First-principles data

Task: estimate the DFT (r2SCAN) result for Mg2ZnSi2GeP6 (space group Cm).
Answer: mixing energy relative to Mg<sub>3</sub>Si<sub>2</sub>GeP<sub>6</sub> and Zn<sub>3</sub>Si<sub>2</sub>GeP<sub>6</sub> in the P31m structure 5.991 meV per atom